At the r2SCAN+U+rVV10 level, rhombohedral VTl$_2$RbCl$_6$ (R$\bar{3}$) shows an effective density of valence states at 300 K of 5.2e+20 per cm³, a distance to the next valence band of its spin of 0.00 eV and a distance to the valence top of the other spin of 0.68 eV.